DFT results

AgRu₇ (Fm3̄m) (on the lattice of AgAl7) was studied in revTPSS, where its density of states within about 0.2 eV of the Fermi level equals 1.629 states/eV per atom.
Within vdW-DF, TiSnS2Se2 (C2/m) (+1.6% biaxial strain in the (100) plane, other dimensions held) is found to have a density of states within about 0.2 eV of the Fermi level of 0.252 states/eV per atom.
Within SG4, Ir7Sn (Fm-3m) is found to have a longitudinal speed of sound in a polycrystal of 5.412 km/s, a transverse speed of sound in a polycrystal of 3.085 km/s and an elastic Debye temperature of 417.6 K.
Within HISS, UAu4Al (F-43m) is found to have a volume of 20 Å³ per atom.
Within HSE06+D3, InGa₃Al₄Se₈ (P3m1) is found to have a calculated band gap of 1.6 eV.
Within GFN1-xTB (tight binding), B₄P₃Sb (Amm2) is found to have a volume of 13 Å³ per atom.
ScV₂ (P6/mmm) (+1% biaxial strain in the (0001) plane) was studied in CHGNet 0.3.0 (machine-learned potential), where its volume equals 17 Å³ per atom.
V₂IrRh (Cmmm) (+5.4% shear strain between [100] and [001]) was studied in PBEsol, where its density of states within about 0.2 eV of the Fermi level equals 0.773 states/eV per atom, its energy relative to the unstrained cell equals 9.577 meV/atom and its shear stress equals 4.333 GPa.
Within r2SCAN, Cs5AuO2Te (P4/mmm) (-1.5% uniaxial strain along [001]) is found to have a calculated band gap of 1.4 eV.
Y₃Se₄ (R3̄m) was studied in r2SCAN+rVV10, where its elastic constant C33 equals 47.53 GPa, its elastic constant C44 equals 11.44 GPa and its Poisson's ratio (Hill average) equals 0.275.
Within MS1, CuCdF₅ (C2/m) is found to have a magnetic moment of 0.3 μB per atom.
Within r2SCAN, Ca₂Au₃P (R3̄m) (on the lattice of Ca2Rh3P) is found to have a density of states within about 0.2 eV of the Fermi level of 0.314 states/eV per atom.
Fe₆PtPd (Fm3̄m) was studied in r2SCAN, where its density of states within about 0.2 eV of the Fermi level equals 0.964 states/eV per atom, its spin polarisation near the Fermi level equals -72.19 % and its largest spin moment on one atom equals 3.069 μB.
Within PBEsol, Cs2La2OSe3 (P3m1) is found to have a density of 5.460 g/cm³, a mean distance to the nearest neighbour of 2.974 Å, a lattice constant a of 4.182 Å, a lattice constant c of 15.99 Å and a mean distance from the O site to its 3 nearest neighbours of 2.578 Å.
CuSbTe (Pmn2₁) was studied in HSE06 (remark: doubtful: it includes the strain energy of another functional's geometry), where its formation energy equals 0.0 eV per atom.
Within HSE06, Hg₂Mg₅S₇ (I4̄m2) is found to have a volume of 24 Å³ per atom.